The band of the antisymmetric deformation of CH3 bonded to Si (6 modes per cell) at the reacting site before the step O-SiMe3* + ZnEt2 → O-ZnEt* + SiMe3Et (earlier: SiMe3(NMe2) binds at O-H and loses NMe2 as HNMe2) on α-cristobalite SiO2(101) with 4.9 single silanols per nm² (1.6 nm² cell) was studied in r2SCAN+rVV10 (remark: such values missed their lab check in r2SCAN+rVV10), where its lower end of the band's harmonic frequency range equals 1434 cm-1, its harmonic wavenumber of the highest mode in the band equals 1465 cm-1, its ω_harm for an E-field along the surface normal equals 1460 cm-1 and its band position (harmonic, electric vector parallel to the surface) equals 1449 cm-1.
Within r2SCAN+rVV10, the band of the antisymmetric deformation of CH3 bonded to C (mixed with the scissor of CH2 bonded to two C; 3 modes per cell) at the reacting site after the step N-H* + Si(nPr)(OMe)3 → N-Si(nPr)(OMe)2* + MeOH on β-Si₃N₄(0001) surface terminated with 6.0 NH₂ and 6.0 NH per nm² (1.5 nm² cell) (remark: such values missed their lab check in r2SCAN+rVV10; the product may have lower forms) is found to have a lower end of the band's harmonic frequency range of 1478 cm-1 and a harmonic wavenumber of the highest mode in the band of 1494 cm-1.